Calculated properties

Compound & Space group & Case & Theory & Remark & Substitution energy [eV] \\
\hline
LaYNb$_2$O$_8$ & C2 & Re-for-Nb substitution ($\mathrm{Re_{Nb}}$) (site 2 of 2), 1 in 4 & DFT-PBEsol & doubtful & 5.28 \\
2H-tungsten disulfide & - & F-for-S substitution ($\mathrm{F_{S}}$), under +2.4% of biaxial strain in the (0001) plane, 1 in 16 & PBE+D3(BJ) & - & 0.63 \\
Cd$_3$HgZn$_2$S$_6$ & Cm & Mg-for-Cd substitution ($\mathrm{Mg_{Cd}}$) (site 2 of 3), 1 in 9 & DFT-r2SCAN & - & -1.77 \\
Pt$_3$S$_2$Se$_4$ & C2/m & Sb-for-S substitution ($\mathrm{Sb_{S}}$), 1 in 6 & PET-OMat-S (machine-learned potential) & doubtful: it includes the strain energy of another functional's geometry & 0.08 \\
Heusler LuAu$_2$In & - & Pb-for-In substitution ($\mathrm{Pb_{In}}$), 1 in 8 & DFT-PBE & - & 0.58 \\
TiSn$_2$SSe$_5$ & P3m1 & Sb-for-Se substitution ($\mathrm{Sb_{Se}}$) (site 5 of 5), 1 in 20 & r²SCAN+rVV10 & doubtful: it includes the strain energy of another functional's geometry & 1.94 \\
PtSeTe & P3m1 & Al-for-Pt substitution ($\mathrm{Al_{Pt}}$), 1 in 9 & rev-vdW-DF2 & doubtful: it includes the strain energy of another functional's geometry & -0.51 \\
Ca$_4$In$_2$N & I4$_1$/amd & C-for-N substitution ($\mathrm{C_{N}}$), 1 in 4 & DFT-r2SCAN & - & 3.54 \\
VW$_2$Ge$_3$Si$_3$ & Cm & Al-for-Si substitution ($\mathrm{Al_{Si}}$) (next to 2 Ge, 3 Si, 2 V and 3 W), 1 in 9 & DFT-PBE & doubtful: it includes the strain energy of another functional's geometry & 0.14 \\
ScNi2 & Fd-3m & Fe substituting for Ni, 1 in 16 & DFT-r2SCAN & - & 0.60 \\
Sb4S3Te3 & - & N substituting for S (5-fold site) in a sheet, 1 in 6 & DFT-PBE & - & 2.63 \\
MnFePtNi5 & Immm & Au substituting for Pt, 1 in 4 & DFT-r2SCAN & doubtful: it includes the strain energy of another functional's geometry & 1.08 \\
GeSiO4 & Cmmm & In substituting for Ge, 1 in 4 & DFT-r2SCAN & - & 3.41 \\
Sr$_2$HfO$_4$ & Pbam & Ca-for-Sr substitution ($\mathrm{Ca_{Sr}}$), 1 in 8 & DFT-PBE & - & -0.28 \\
ZrTiS$_4$ & P$\bar{3}$m1 & As-for-S substitution ($\mathrm{As_{S}}$) (next to 3 Zr), 1 in 16 & MACE-MPA-0+D3(BJ) (machine-learned potential) & - & 2.13 \\
LaAl$_2$Ge$_2$ & P$\bar{3}$m1 & Sb-for-Ge substitution ($\mathrm{Sb_{Ge}}$), 1 in 12 & DFT-PBEsol & doubtful: it includes the strain energy of another functional's geometry & 0.48 \\
orthorhombic ruthenium ditelluride & - & Ta-for-Ru substitution ($\mathrm{Ta_{Ru}}$), 1 in 8 & WC & doubtful: it includes the strain energy of another functional's geometry & 1.29 \\
beta-gallium selenide & P6$_3$/mmc & Br-for-Se substitution ($\mathrm{Br_{Se}}$), under +2.4% of biaxial strain in the (0001) plane, 1 in 16 & PBEsol+D3(BJ) & doubtful: it includes the strain energy of another functional's geometry & 0.39 \\
InAl$_2$N$_3$ & Cm & C-for-N substitution ($\mathrm{C_{N}}$) (site 2 of 6), 1 in 18 & r²SCAN+D3(BJ) & doubtful: it includes the strain energy of another functional's geometry & 4.36 \\
MnPd2 & Pnma & Cr substituting for Mn, 1 in 8 & DFT-PBEsol & - & 0.56 \\
α-Sn & Fd-3m & P substituting for Sn, 1 in 32 & rev-vdW-DF2 & doubtful: it includes the strain energy of another functional's geometry & 0.51 \\
B3 aluminum phosphide & - & S-for-P substitution ($\mathrm{S_{P}}$), 1 in 16 & PW91 & - & 0.37 \\
Sb$_4$Se$_3$Te$_3$ & - & P-for-Te substitution ($\mathrm{P_{Te}}$) (site 3 of 3) in a sheet, 1 in 6 & DFT (LDA) & doubtful & 1.25 \\
costibite (cobalt antimony sulfide) & - & Bi-for-Sb substitution ($\mathrm{Bi_{Sb}}$), 1 in 8 & DFT-PBE & doubtful: it includes the strain energy of another functional's geometry & 0.49 \\
WMoSe4 & - & Ta substituting for W in a sheet, 1 in 6 & PET-OMat-S (machine-learned potential) & - & -0.92 \\
Sn$_2$WMoS$_8$ & Pmm2 & Sb-for-Sn substitution ($\mathrm{Sb_{Sn}}$) (site 1 of 2), 1 in 4 & PET-OMat-S (machine-learned potential) & doubtful: it includes the strain energy of another functional's geometry & 0.34 \\
BN (boron nitride) & P$\bar{6}$m2 & C-for-N substitution ($\mathrm{C_{N}}$) (site 1 of 2), 1 in 24 & MACE-MPA-0 (machine-learned potential) & doubtful: it includes the strain energy of another functional's geometry & 3.86 \\
Hf$_2$Si$_3$C$_5$ & P3m1 & B-for-C substitution ($\mathrm{B_{C}}$) (site 5 of 5), 1 in 15 & PET-OMat-S (machine-learned potential) & - & 0.99 \\
Ta4Co2N & Fd-3m & Cu substituting for Co, 1 in 8 & DFT-PBE & - & 0.54 \\
HfTi3Si8 & C222 & Mg substituting for Ti (site 2 of 2), 1 in 6 & DFT-PBE & doubtful: it includes the strain energy of another functional's geometry & 2.60 \\
TaTe$_4$ (tantalum tetratelluride) & C2/c & Bi-for-Ta substitution ($\mathrm{Bi_{Ta}}$), 1 in 6 & DFT-PBE & doubtful & 1.83 \\
zinc-blende ZnS & - & Se-for-S substitution ($\mathrm{Se_{S}}$), 1 in 16 & r²SCAN+SOC & - & 0.37 \\